1. perovskite superlattice with SrZrO3 and BaZrO3 layered parallel to the (111) plane, alternating 2 and 2 cation layers, zero-stress cell, space group P-1, pseudocubic axes a ≤ b ≤ c, single domain, 0 K, constant strain: LDA (remark: not checked against measurements) lowest principal static permittivity 32.7, middle principal static permittivity 38.4, highest principal static permittivity 48.2